DFT results

crystal  symmetry  system  theory  remark  result
V2CrAl intermetallic  P42/mmc  -  DFT (r2SCAN)  -  volume 13.0 Å³ per atom
NaAgCdSe2  P3m1  -  DFT (PBEsol)  -  shear modulus (Hill average) 13.03 GPa; Young's modulus (Hill average) 34.61 GPa; elastic constant C11 65.41 GPa; elastic constant C12 33.11 GPa; elastic constant C13 18.69 GPa; elastic constant C33 43.16 GPa
LiPd2  Fd-3m  -  rSCAN  -  density of states within about 0.4 eV of the Fermi level 0.443 states/eV per atom
magnesium aluminum gallium selenide MgAlGaSe4  P2  (2+2) SL  hybrid DFT (HSE06)  doubtful  hole mass (harmonic mean over directions) 0.967 m_e
ZrSeHI  -  freestanding sheet, parallel bilayer, Se-on-Zr stacking  rev-vdW-DF2  doubtful  electron affinity 2.89 eV
Zr2Co intermetallic  I4/mmm  -  DFT (PBEsol)  -  density of states within about 0.4 eV of the Fermi level 1.122 states/eV per atom; spin polarisation near the Fermi level -9.08 %; largest spin moment on one atom 0.515 μB
MoIr2Ga  P4/mmm  -  PET-OMat-S (machine-learned potential)  -  bulk modulus 252 GPa
SiGeSe2S2  P1  (1+1) SL  MS-PBEl  doubtful: it includes the strain energy of another functional's geometry  formation energy -0.42 eV per atom
Ti3V3MoFe intermetallic  R3  (1+1) SL  DFT (r2SCAN)  -  density of states within about 0.4 eV of the Fermi level 1.103 states/eV per atom
molybdenum tungsten nitride MoWN4  P-6m2  (1+1) SL  AK13  -  electron effective mass 0.94 electron masses
Po2Bi2S  -  freestanding sheet, parallel bilayer, Po-on-S stacking  r2SCAN+D4  -  ionization energy 4.96 eV
Hf2Ni8AgHg intermetallic  Pmn21  (2+2) SL  hybrid DFT (HSE06)  -  formation energy -0.25 eV per atom
NbRu2Zn intermetallic  P4/mmm  -  DFT (LDA)  -  theoretical band gap 0.00 eV
AgAu  Pmma  1 + 1 superlattice  DFT (LDA)  -  density of states within about 0.4 eV of the Fermi level 0.291 states/eV per atom; shear modulus (Hill average) 37.98 GPa; Young's modulus (Hill average) 105.3 GPa; Poisson's ratio (Hill average) 0.386; longitudinal speed of sound in a polycrystal 3.652 km/s; transverse speed of sound in a polycrystal 1.574 km/s
Hf3Zr3PtPd intermetallic  R3  (1+1) SL  hybrid DFT (HSE06)  -  density of states within about 0.4 eV of the Fermi level 0.800 states/eV per atom
Co2Cu3Pd3 intermetallic  Pmmm  (1+1) SL  hybrid DFT (HSE06)  doubtful: it relaxed to a cell whose proportions differ from the given one's by over 8%  formation energy -0.23 eV per atom
tetragonal BaWO4  -  -  HSE12s  -  theoretical band gap 6.42 eV
chalcopyrite CuBSe2  I-42d  -  DFT (r2SCAN)  -  formation energy -0.19 eV per atom
CdGeN2  I-42d  -  hybrid DFT (HSE06)  -  volume 13.0 Å³ per atom
Ni2SnSb  Amm2  -  PBEsol+DMFT  -  largest lasting moment of a d shell in the paramagnet 0.046 μB; largest instantaneous moment of a d shell 0.961 μB; mass enhancement of the quasiparticles 1.224
Cs3RbSn4Bi2Sb2  Cm  (1+1) SL  DFT (r2SCAN)  doubtful: the gap is so narrow that the bands may be inverted  hole mass (harmonic mean over directions) 0.225 m_e
AgInSe2  R-3m  -  mTASK  doubtful: the average over energy may be far from the value at the Fermi level itself, and can even change the other way  density of states within about 0.4 eV of the Fermi level 0.246 states/eV per atom
TaNbCSe2  -  freestanding sheet, bilayer, 180° twist, Se on top of Nb  r2SCAN+rVV10  doubtful  work function 5.18 eV
BaSrFe2Co2P4  C222  1 + 1 superlattice  DFT (r2SCAN)  -  formation energy -0.81 eV per atom
BaSr2TeS2  Cc  -  DFT (r2SCAN)  -  formation energy -2.28 eV per atom
copper indium gallium oxide Cu2InGaO4  R-3m  (1+1) SL  hybrid DFT (HSE06)  -  volume 12.3 Å³ per atom
Zr2NbVC2N2  Pmm2  1 + 1 superlattice  DFT (PBEsol)  -  density of states within about 0.4 eV of the Fermi level 0.399 states/eV per atom; highest zone-centre vibration of the computed cell 725.8 cm⁻¹
Cu3Ag3Al2  P21/m  2 + 2 superlattice  DFT (PBEsol)  -  density of states within about 0.4 eV of the Fermi level 0.295 states/eV per atom
SnS2  I-42d  -  mBJ  doubtful  hole mass (harmonic mean over directions) 1.098 m_e
Co2AsTe2  -  freestanding sheet, parallel bilayer, Te-on-Co stacking  HSE06+D3(BJ)  -  density of states within about 0.2 eV of the Fermi level 0.168 states/eV per atom
Zr2SnPt intermetallic  Amm2  (1+1) SL  MACE-MPA-0 (machine-learned potential)  -  bulk modulus 114 GPa
chalcopyrite CuBS2  -  -  GW (G0W0@r2SCAN)  -  median energy of the optical transitions 6.558 eV